Computed values

According to r2SCAN shifted to the HSE06 gap, AgZnRhF<sub>6</sub> [P-31c] has a refractive index perpendicular to the c axis at 589 nm of 1.72 and a n<sub>c</sub>(589 nm) of 1.70. According to r2SCAN shifted to the HSE06 gap, Cs<sub>3</sub>RbCr<sub>2</sub>O<sub>8</sub> [P-3m1] has a refractive index perpendicular to the c axis at 589 nm of 1.85 and a n<sub>c</sub>(589 nm) of 1.87. At the r2SCAN+rVV10 shifted to the HSE06 gap level, Ca<sub>2</sub>SnGeTe<sub>4</sub> [P2/m] shows a refractive index at 589 nm nearly normal to the ab plane of 3.99, a n<sub>b</sub>(589 nm) of 4.47 and an index of refraction at 589 nm along a principal axis tilted 5° from a of 4.56. At the r2SCAN+rVV10 shifted to the HSE06 gap level, CsRbK4Bi2 [P-6m2] shows a refractive index perpendicular to the c axis at 589 nm of 2.40 and a n<sub>c</sub>(589 nm) of 2.96. According to r2SCAN shifted to the HSE06 gap, Ag2MnSnS4 [I-42m] has a refractive index perpendicular to the c axis at 589 nm of 2.65 and a n<sub>c</sub>(589 nm) of 2.77. According to r2SCAN+rVV10 shifted to the HSE06 gap, Na3Sr2EuSb2As [Amm2] has a refractive index at 589 nm for light polarized along a of 2.74, a n<sub>b</sub>(589 nm) of 3.04 and a n<sub>c</sub>(589 nm) of 3.03. According to r2SCAN+rVV10 shifted to the HSE06 gap, Cs3Pr2SmSe6 [C2/m] has an index of refraction at 589 nm for light polarized perpendicular to the ab-plane of 2.36, a n<sub>b</sub>(589 nm) of 2.49 and a refractive index at 589 nm for light polarized along a of 2.49. According to r2SCAN+U shifted to the HSE06 gap, Ti<sub>4</sub>V<sub>2</sub>O<sub>9</sub> [Cc] has a refractive index (589 nm, nearly ⊥ bc plane) of 3.52, a RI at 589 nm (6° from the c axis) of 3.43 and a n<sub>b</sub>(589 nm) of 3.70. At the r2SCAN+U+rVV10 shifted to the HSE06 gap level, RbTiBr3 [P-1] shows a RI at 589 nm (12° from the c axis) of 1.86, an index of refraction at 589 nm for polarization perpendicular to the ac-plane of 1.87 and an index of refraction at 589 nm along a principal axis tilted 6° from a of 1.94. At the r2SCAN shifted to the HSE06 gap level, KPO<sub>2</sub>NH [R-3] shows a refractive index perpendicular to the c axis at 589 nm of 1.60 and a n<sub>c</sub>(589 nm) of 1.62. According to r2SCAN shifted to the HSE06 gap, CuGaSiSe<sub>4</sub> [I-4] has a refractive index perpendicular to the c axis at 589 nm of 2.88 and a n<sub>c</sub>(589 nm) of 2.86. At the r2SCAN shifted to the HSE06 gap level, Lu<sub>3</sub>NbO<sub>7</sub> [P-1] shows a RI at 589 nm (25° from the c axis) of 2.09, an index of refraction at 589 nm along a principal axis tilted 37° from a of 2.11 and a real part of the refractive index at 589 nm with the electric field 25° off the b axis of 2.16. At the r2SCAN shifted to the HSE06 gap level, NaNpO3 [Cc] shows a RI at 589 nm (11° from the c axis) of 2.11, a n<sub>b</sub>(589 nm) of 2.18 and an index of refraction at 589 nm along a principal axis tilted 46° from a of 2.23. According to r2SCAN shifted to the HSE06 gap, La3GaOS5 [Pnma] has a refractive index at 589 nm for light polarized along a of 2.66, a n<sub>b</sub>(589 nm) of 2.65 and a n<sub>c</sub>(589 nm) of 2.64. According to r2SCAN+rVV10 shifted to the HSE06 gap, NbTeBr<sub>3</sub> [P2/c] has a n<sub>b</sub>(589 nm) of 2.71, a refractive index (589 nm, nearly ⊥ bc plane) of 2.73 and a RI at 589 nm (8° from the c axis) of 3.16. According to r2SCAN+rVV10 shifted to the HSE06 gap, InSiS<sub>3</sub> [C2/m] has a n<sub>b</sub>(589 nm) of 2.70, a RI at 589 nm (20° from the c axis) of 2.76 and an index of refraction at 589 nm along a principal axis tilted 21° from a of 2.89. At the r2SCAN+rVV10 shifted to the HSE06 gap level, Cs3KAu2Sb2 [Pm] shows an index of refraction at 589 nm along a principal axis tilted 24° from a of 2.65, a RI at 589 nm (44° from the c axis) of 3.75 and a n<sub>b</sub>(589 nm) of 4.08. At the r2SCAN shifted to the HSE06 gap level, Sb<sub>3</sub>O<sub>4</sub>F [Cc] shows a n<sub>b</sub>(589 nm) of 2.04, an index of refraction at 589 nm along a principal axis tilted 3° from a of 2.08 and a refractive index at 589 nm nearly normal to the ab plane of 2.17. According to r2SCAN+rVV10 shifted to the HSE06 gap, TlIn2PuI6 [R3] has a refractive index perpendicular to the c axis at 589 nm of 2.39 and a n<sub>c</sub>(589 nm) of 2.26. At the r2SCAN shifted to the HSE06 gap level, SrPbBi<sub>2</sub>TiNb<sub>2</sub>O<sub>12</sub> [I4mm] shows a refractive index perpendicular to the c axis at 589 nm of 2.49 and a n<sub>c</sub>(589 nm) of 2.44. At the r2SCAN+rVV10 shifted to the HSE06 gap level, KP<sub>5</sub> [Pmc2<sub>1</sub>] shows a refractive index at 589 nm for light polarized along a of 3.17, a n<sub>b</sub>(589 nm) of 2.75 and a n<sub>c</sub>(589 nm) of 3.50. According to r2SCAN shifted to the HSE06 gap, LiBaUN<sub>3</sub> [P2<sub>1</sub>/m] has a RI at 589 nm (19° from the c axis) of 2.43, a n<sub>b</sub>(589 nm) of 2.72 and an index of refraction at 589 nm along a principal axis tilted 37° from a of 2.72. At the r2SCAN shifted to the HSE06 gap level, Pb5TeO8 [P21/c] shows a RI at 589 nm (4° from the c axis) of 2.37, a n<sub>b</sub>(589 nm) of 2.38 and a refractive index (589 nm, nearly ⊥ bc plane) of 2.40. At the r2SCAN shifted to the HSE06 gap level, AgBiCuF<sub>6</sub> [C2/c] shows a RI at 589 nm (22° from the c axis) of 1.65, a n<sub>b</sub>(589 nm) of 1.72 and an index of refraction at 589 nm along a principal axis tilted 22° from a of 1.76.